Computed values

* monoclinic barium iridate (C2/m): time-dependent LDA main EELS peak energy (TDDFT) 28.1 eV
* WC-type tungsten mononitride, wavelength: 532, thickness: 10: DFT-PBEsol color coordinate b* 23, C* value in CIELAB colour space 24, solar absorptance of a flat surface 27 %, visible light transmittance of a film 10 nm thick 51 %, width of the energy window where the principal components of Re ε differ in sign 0.00 eV, reflectivity difference ΔR between polarisations at λ = 532 nm 34 points
* wurtzite lithium chloride: hybrid DFT (HSE06) calculated energy gap 7.35 eV [measured: LiCl (rock salt, Fm-3m): band gap = 9.4 eV (mostly low-temperature values)]
* CdInSbTe (R3m): r2SCAN+rVV10 phononic thermal conductivity κ_ph parallel to the crystallographic a axis at room temperature from the BTE at the r2SCAN level 5.54 W m-1 K-1, phonon thermal conductivity along b at room temperature from r²SCAN Boltzmann transport calculations 5.54 W m-1 K-1, c-axis lattice thermal conductivity at room temperature from the Boltzmann transport equation with r2SCAN 5.27 W m-1 K-1, cutoff MFP giving half of the total lattice thermal conductivity at room temperature by the BTE with the r2SCAN meta-GGA 111.9 nm, direction-averaged phonon thermal conductivity of the isotopically pure crystal at room temperature from the Boltzmann transport equation with r2SCAN 5.51 W m-1 K-1, Γ_4ph/Γ_total of heat-carrying phonons at room temperature (r2SCAN, BTE) 25.0 %